* FeNiB (Ima2, No. 46): PBEsol density of states N(E) averaged over approximately E_F ± 0.4 eV 0.811 states/eV per atom, electron spin polarization in an energy window around E_F -39.01 %, maximum local spin moment 1.852 μB
* potassium peroxide (KO) (Cmce, No. 64): HISS calculated lowest direct band-gap energy E_dir 4.965 eV